Compound & Space group & Theory & Electrons per atom (filled shells, Au 5d) & Band centre from the Fermi level (filled shells, Au 5d) [eV] & Electrons per atom (filled shells, Zn 3d) & Band centre from the Fermi level (filled shells, Zn 3d) [eV] \\
\hline
Zr3RhPtAuZn3 & P-6 & r2SCAN meta-GGA & 9.6 & -5.31 & 9.9 & -7.34 \\